Computed values

- Ru [#194], interstitial-substitutional C-F pair, with F replacing Ru and displaced from the ideal lattice site,, pair at 3.54 Å in a cell of 96 lattice sites, no bridging host atoms, 6 Ru in the first shell of C, 3 in that of F: PBEsol on rescaled r2SCAN geometries (remark: not checked against measurements; may include binding to the vacancy beside F; the interaction reaches far, so further shells and periodic images may matter) binding energy E_b (positive values indicate an attractive interaction) 0.301 eV
- Al3Ru2 [#139], phosphorus trapped by the aluminum vacancy, lowest-energy Al site, P coordinated by 5 Ru and 5 Al: DFT-r2SCAN (remark: not checked against measurements) ZPE-uncorrected E_bind(P_i–vacancy) with attraction taken as positive 5.99 eV, interstitial P–vacancy binding energy including zero-point energy (positive = attractive) 6.01 eV
- Cu(hfac)2 adsorbed on Al/Cu-terminated θ-CuAl2(101), hfac: hexafluoroacetylacetonate: RPBE//rev-vdW-DF2 (remark: the same calculation in rev-vdW-DF2 missed its lab check on binding energies; a bond is so stretched that an adsorbate may be little more than its pieces; some starts fell apart, so it may be short-lived) ΔG_ads (harmonic approximation, 200 °C, 10 Pa) -0.20 eV, ΔG_ads (harmonic approximation, 300 °C, 10 Pa) 0.09 eV, ΔG_ads (harmonic approximation, 400 °C, 10 Pa) 0.38 eV
- pre-reactive complex for gas-phase ligand exchange between Ga(C2H5)3 and SiH3N(CH3)2 to give Ga(N(CH3)2)(C2H5)2 and SiH3CH2CH3, in the singlet electronic state: PBE0-D3(BJ)//ωB97X-D3(BJ) (remark: not checked against measurements) ΔH_298 with respect to the isolated reactants -62.2 kJ mol⁻¹
- α-cristobalite SiO2(101) with 4.9 single silanols per nm², reaction O-Cr(C5H5)* + H2O → O-Cr(OH)* + CpH (co-reactant's ligand exchange; following O-H* + CrCp2 → O-Cr(C5H5)* + CpH; the grafted Cr is bonded to one O and one OH of the surface), 1.63 nm² cell: transition-state theory on HSE06-D3(BJ)//r2SCAN+rVV10 (remark: r2SCAN+rVV10 missed its lab check on barriers; a lower path may exist; the products lie above the transition state) log10 of the surface reaction rate constant in s⁻¹, starting from the adsorbed state, at 300 °C 3.7, log10 of the surface reaction rate constant in s⁻¹, starting from the adsorbed state, at 400 °C 4.9
- amorphous InGaZnO_x (In/Ga/Zn molar ratio 4/1/1), O atom (bonded to 2 In, 1 Ga and 1 Zn; 2.79 Å from the defect) at an O vacancy with one H 3.7 Å away (charge -1; as H on metal; the missing O was bonded to 4 In; the metals nearest to the vacant site are Ga at 1.7 Å, In at 1.7 Å, In at 1.8 Å, In at 3.2 Å and Zn at 3.6 Å): HSE06 on r2SCAN geometries (remark: such values missed their lab check; a learned potential made the glass; it may ionize in a larger cell; metals trap two of the electrons, and in HSE06 such forms are almost never as stable as charge +1) C_Q(¹⁷O) -1.56 MHz
- substitutional As on an In site near the HfO2/InAs(001) interface with In-terminated InAs, HfO2 on the lower cation-terminated (001) side of InAs, interface 2, site 0.9 Å into the InAs with a coordination shell of 2 As and 2 O: DFT-HSE06 (remark: one site in one model; one charge is only metastable; this method missed its lab check; includes rebonding) vertical charge transition level above the InAs VBM (charge +1 → +2) 0.09 eV, E_relax after vertical transition (+1 → +2) 0.71 eV, ΔQ = (Σ m_i ΔR_i²)^½ between charge states +2 and +1 6.9 amu^½ Å
- GeH(GeH3)(OH)-GeH3 germanium cluster model with its Ge-Ge bond oxidized by H2O2 and NH3 in aqueous solution, 3 extra explicit H2O, preassociated etchant at 1 mol/L, concerted oxidation: ωB97M-V/C-PCM//B3LYP-D4 (remark: this method missed its lab check; the change with temperature is unreliable; ωB97M-V's barriers for Ge and SiGe are far above those from measured etch rates) log10(k_Eyring/s⁻¹) per bond at 80 °C with 1 mol/L pre-associated etchant -4.8